Computed values

Formula  Symmetry  Case  Method  Result
FeSi-type chromium monosilicide  -  biaxially strained by -1.5% in the (111) plane  LAK  density of states within about 0.2 eV of the Fermi energy 0.893 states/eV per atom
Ca4AgAu2Bi  R-3m  -  GGA-PBEsol  heat of formation -0.67 eV per atom